{"compound": "CsBeSiH5", "space_group": "P21/c", "method": "G0W0 from r2SCAN (with r2SCAN's spin-orbit coupling added)", "theoretical spin-orbit-corrected G0W0 minimum direct gap [eV]": 6.08, "theoretical G0W0+SOC direct–fundamental gap difference [eV]": 0.12}
{"compound": "Cd8Sb2Te5", "space_group": "C2/c", "method": "G0W0 from r2SCAN (with r2SCAN's spin-orbit coupling added)", "theoretical spin-orbit-corrected G0W0 minimum direct gap [eV]": 0.79, "theoretical G0W0+SOC direct–fundamental gap difference [eV]": 0.00}
{"compound": "LiTeO2Br", "space_group": "P21/m", "method": "G0W0 from r2SCAN (with r2SCAN's spin-orbit coupling added)", "theoretical spin-orbit-corrected G0W0 minimum direct gap [eV]": 4.50, "theoretical G0W0+SOC direct–fundamental gap difference [eV]": 0.38}
{"compound": "Lu2Sc2O4(OH)2Se", "space_group": "R-3m", "method": "G0W0 from r2SCAN (with r2SCAN's spin-orbit coupling added)", "theoretical spin-orbit-corrected G0W0 minimum direct gap [eV]": 3.01, "theoretical G0W0+SOC direct–fundamental gap difference [eV]": 0.00}
{"compound": "BeZnCd2S4", "space_group": "I-4", "method": "G0W0 from r2SCAN (with r2SCAN's spin-orbit coupling added)", "theoretical spin-orbit-corrected G0W0 minimum direct gap [eV]": 3.47, "theoretical G0W0+SOC direct–fundamental gap difference [eV]": 0.00}
{"compound": "LiCsO", "space_group": "P4/nmm", "method": "G0W0 from r2SCAN (with r2SCAN's spin-orbit coupling added)", "theoretical spin-orbit-corrected G0W0 minimum direct gap [eV]": 3.90, "theoretical G0W0+SOC direct–fundamental gap difference [eV]": 0.05}
{"compound": "wurtzite AlAs", "space_group": "P63mc", "method": "G0W0 from r2SCAN (with r2SCAN's spin-orbit coupling added)", "theoretical spin-orbit-corrected G0W0 minimum direct gap [eV]": 2.81, "theoretical G0W0+SOC direct–fundamental gap difference [eV]": 0.14}
{"compound": "Ra3SiO5", "space_group": "I4/mcm", "method": "G0W0 from r2SCAN (with r2SCAN's spin-orbit coupling added)", "theoretical spin-orbit-corrected G0W0 minimum direct gap [eV]": 5.16, "theoretical G0W0+SOC direct–fundamental gap difference [eV]": 0.00}
{"compound": "AlBeZnLiS4", "space_group": "I-4", "method": "G0W0 from r2SCAN (with r2SCAN's spin-orbit coupling added)", "theoretical spin-orbit-corrected G0W0 minimum direct gap [eV]": 5.12, "theoretical G0W0+SOC direct–fundamental gap difference [eV]": 0.00}
{"compound": "TaBiSrO4F2", "space_group": "Pc", "method": "G0W0 from r2SCAN (with r2SCAN's spin-orbit coupling added)", "theoretical spin-orbit-corrected G0W0 minimum direct gap [eV]": 5.55, "theoretical G0W0+SOC direct–fundamental gap difference [eV]": 0.09}
{"compound": "TaNaSe2", "space_group": "R3m", "method": "G0W0 from r2SCAN (with r2SCAN's spin-orbit coupling added)", "theoretical spin-orbit-corrected G0W0 minimum direct gap [eV]": 1.52, "theoretical G0W0+SOC direct–fundamental gap difference [eV]": 0.59}
{"compound": "SnOs4Hf2Si", "space_group": "P4/mmm", "method": "G0W0 from r2SCAN (with r2SCAN's spin-orbit coupling added)", "theoretical spin-orbit-corrected G0W0 minimum direct gap [eV]": 0.75, "theoretical G0W0+SOC direct–fundamental gap difference [eV]": 0.26}
{"compound": "CaAl2Te4", "space_group": "I422", "method": "G0W0 from r2SCAN (with r2SCAN's spin-orbit coupling added)", "theoretical spin-orbit-corrected G0W0 minimum direct gap [eV]": 2.68, "theoretical G0W0+SOC direct–fundamental gap difference [eV]": 0.28}
{"compound": "Zn4SeS3", "space_group": "P-43m", "method": "G0W0 from r2SCAN (with r2SCAN's spin-orbit coupling added)", "theoretical spin-orbit-corrected G0W0 minimum direct gap [eV]": 3.30, "theoretical G0W0+SOC direct–fundamental gap difference [eV]": 0.00}
{"compound": "Zn2CdHgTe4", "space_group": "I-4", "method": "G0W0 from r2SCAN (with r2SCAN's spin-orbit coupling added)", "theoretical spin-orbit-corrected G0W0 minimum direct gap [eV]": 1.30, "theoretical G0W0+SOC direct–fundamental gap difference [eV]": 0.00}
{"compound": "Al5O10As", "space_group": "P-1", "method": "G0W0 from r2SCAN (with r2SCAN's spin-orbit coupling added)", "theoretical spin-orbit-corrected G0W0 minimum direct gap [eV]": 6.91, "theoretical G0W0+SOC direct–fundamental gap difference [eV]": 0.11}